DFT results

Mo(110) (clean surface), surface Mo atom (bonded to 10 Mo, and to Cl of the adsorbate; level with the adsorbate-free surface's top heavy atom; one of 6 alike) beside intact adsorbed WCl5, coverage 0.89 × 10¹⁴ cm⁻² / PBEsol ΔSCF on r2SCAN+rVV10 geometries (remark: its lab check passed, but had no case like this; at best metastable, as a reacted form is lower) / core-level Mo 3d5/2 binding energy (from the Fermi level, calibrated to one measured line): 227.71 eV / core-level Mo 3d5/2 binding-energy shift (relative to the substrate's own line): -0.19 eV